Calculated properties

P21/c HfO2 with 6.25% of the cations replaced by La, charge-balanced by O vacancies at 1.56% site concentration, clamped to the polar phase's (001) plane at +3% biaxial strain, in its own lowest orientation, one quasi-random Hf30La2O63 cell
functional: r²SCAN+rVV10
remark: not checked against measurements
film energy relative to the polar orthorhombic phase (Pca2_1) film: -74.4 meV per formula unit

the reaction Al(CH3CH(CH2)CH3)2(dmap)* → Al(CH3CH(CH2)CH3)(dmap)* + CH3CH(CH2)CH3* on Al/Cu-terminated η2-CuAl(001) (axes b < c < a), dmap: 1-dimethylamino-2-propoxide
functional: rev-vdW-DF2
remark: this method puts whole depositions too far uphill
energy change of the surface reaction, each species adsorbed on its own: -0.30 eV

RuH2(CO)3···SiH3Cl product complex formed by gas-phase ligand exchange between RuHCl(CO)3 and SiH4, singlet
functional: r²SCAN-D4//ωB97X-D3(BJ)
remark: not checked against measurements
enthalpy minus the summed enthalpies of the isolated reactants, all at 298 K: -91.6 kJ mol⁻¹

amorphous In-Zn oxide (In:Zn = 2:1), O atom (bonded to 4 In; 3.41 Å from the defect) at interstitial H (charge +1; as a hydroxyl; nearest metals Zn at 2.4 Å, In at 2.8 Å, In at 2.8 Å, In at 2.9 Å and In at 3.2 Å)
functional: HSE06 on r²SCAN geometries
remark: such values missed their lab check; a learned potential made the glass
¹⁷O NMR quadrupolar coupling parameter C_Q: 1.73 MHz

amorphous ternary oxide containing indium and zinc in a mole ratio of 1 to 2, O atom (bonded to 2 In and 2 Zn at 1.97 to 2.23 Å), defect-free, quenched sample 6
functional: r²SCAN
remark: such values missed their lab check; a learned potential made the glass
¹⁷O NMR quadrupolar coupling parameter C_Q: 2.00 MHz
η (EFG): 0.79

monoclinic HfO2, hydrogen at an interstitial site next to tin incorporated on the hafnium sublattice, net spin 0 μB at charge -1 and 1 μB at charge -2, in a metastable form at charge -2
functional: HISS
remark: one charge is never the lowest (negative U); the pair isn't bound at some charges; this method missed its lab check
double acceptor level (-/2-) above Ev: 6.00 eV
double acceptor level (-/2-) below Ec: 0.58 eV

sublimation 1/4 Ag4(C6H14PSSe)4(s) → AgC6H14PSSe(g) (C6H14PSSe has SMILES CC(C)P(=S)([Se-])C(C)C), molecular crystal, space group P21/c, 4 formula units per primitive cell, an ordered model of a disordered crystal
functional: PBE0-D4//rev-vdW-DF2
remark: the same calculation in rev-vdW-DF2 missed its lab check on differences between like compounds
vibrationless sublimation energy Δ_subE at 0 K: 220.1 kJ mol⁻¹
heat of sublimation at 298 K (approximated as static energy − 2RT): 215.2 kJ mol⁻¹

gaseous ZnCl(dmae), name: chloro(2-dimethylaminoethoxo)zinc
functional: binary-encounter-Bethe (BEB) theory on Hartree-Fock orbitals with an ωB97M-V threshold
remark: this method missed its lab check
maximum total EI cross section: 18.8 Å²

reaction Al(Me-amd)Cl* → AlCl* + Me-amd* on Al-terminated Ni2Al3(10-11), Me-amd: N,N'-dimethylacetamidinate
functional: r²SCAN+rVV10//rev-vdW-DF2
remark: this method puts whole depositions too far uphill
energy change of the surface reaction, each species adsorbed on its own: 0.09 eV

reaction Ni(CH2CHCH2)2* + H* → Ni(CH2CHCH2)* + CH3CHCH2* on Ni-terminated δ-Ni2Si(100) (axes b < a < c) precovered with 7.6 H per nm², 1.05 nm² cell
functional: harmonic transition-state theory on rev-vdW-DF2
remark: this method missed its lab check on clean surfaces' barriers; the layer rearranges into a higher form than its reference, and a lower one may exist; may be too fast, as any rise to the separated fragments isn't counted
log10 k_fwd (s⁻¹ per site, unit coverages) at 200 °C: 6.7
log10 k_fwd (s⁻¹ per site, unit coverages) at 300 °C: 7.8
log10 k_fwd (s⁻¹ per site, unit coverages) at 400 °C: 8.5

HfN (hafnium nitride) in Fm-3m, #225, phosphorus at an interstitial site, P takes a site of N and pushes that atom out, under 1 bar each of PH3 and H2, if no compound forms
functional: PBEsol on rescaled r²SCAN geometries
remark: not checked against measurements; the small cell strains the interstitial, raising its energy
log10 of the equilibrium concentration of dissolved P in atoms per host atom at 100 °C: -83.4
log10 of the equilibrium concentration of dissolved P in atoms per host atom at 400 °C: -45.8
log10 of the equilibrium concentration of dissolved P in atoms per host atom at 800 °C: -28.3

Sc-Al compound ScAl in Pm-3m, #221, vacancy-mediated ruthenium diffusion, starting from Ru on Sc's site and a vacancy of Sc, whose lowest pair has Ru moved to Al's site, rich limits set by the pure elements or spontaneous vacancies, ignoring other compounds
functional: RPBE on r²SCAN geometries
remark: the same calculation in r2SCAN missed its lab check; the whole cell distorts, so it may depend on the cell's size; may not be converged with the cell's size; an upper bound; diffusion in real samples may be far faster
diffusion activation energy at the equilibrium vacancy concentration under Sc-rich conditions: 2.14 eV
diffusion activation energy at the equilibrium vacancy concentration under Al-rich conditions: 1.28 eV